Computed values

| formula | system | method | remark | isotropic component of the ¹⁷⁷Hf hyperfine tensor [MHz] | axial part (A∥ − A_iso)/2 of the ¹⁷⁷Hf hyperfine tensor [MHz] |
|---|---|---|---|---|---|
| m-HfO2 | W_Hf-Sc_Hf, charge +2, spin 1/2, about C1 symmetry, nucleus: Hf with 7 O at 2.03 to 2.20 Å, 2.14 Å from the atom with the most spin | DFT-HSE06 | the isotropic part lacks core polarization | -18.6 | -0.80 |